Calculated properties

| Formula | Symmetry | System | Method | n-type N_v*K* at 300 K and a carrier density of 10²⁰ cm⁻³ | Fermi surface complexity factor at 300 K for a hole concentration of 10²⁰ cm⁻³ | Dual-sign Seebeck coefficient at 300 K [μV/K] |
|---|---|---|---|---|---|---|
| SbS | P-3m1 | temperature: 300, doping: 20 | r²SCAN | 1.5 | 2.4 | 0.0 |